Computed values

PET-MAD-S 1.6 (machine-learned potential) predicts that rhombohedral MgZr2N(11-20) surface in R3m (6.5 Å thick film) has a surface energy of 1.70 J m⁻². DFT (PBEsol) gives the (010) surface of Mg3Ga2Al in Ibam (7.1 Å film) a surface energy of 0.72 J m⁻². DFT (PBEsol) gives the (001) surface of AlP in P42/mnm (3.9 Å film) a surface energy of 0.83 J m⁻². HSE06 hybrid DFT gives tetragonal LaRhPdSi2(100) surface in I-4m2 (8.3 Å thick film) (remark: doubtful: it includes the strain energy of another functional's geometry) a surface energy of 1.33 J m⁻².